crystal; system; method; remark; reaction energy between isolated reactants and isolated products [eV]
bare Ru(0001); "reaction [C4H9S]* + MoCl5 → Cl* + [C4H9S]MoCl4 at a full inhibitor layer of butanethiol (bound by BuSH → C4H9S* + ½ H2; 5.7 per nm²), less one molecule per cell,, 1.57 nm² cell"; r2SCAN+rVV10; "not checked against measurements; the separated products may be too high"; 0.71